Calculated properties

1. adsorbed MeCpPtMe3 on an adsorbate-free Ta(110) surface, adsorbed as the whole molecule, 0.81 per square nanometre: rev-vdW-DF2 (remark: partly dissociated, with a bond stretched by over 18%; at best metastable, as a reacted form is lower in r2SCAN+rVV10) shortest Pt-Ta bond length between adsorbate and surface 2.69 Å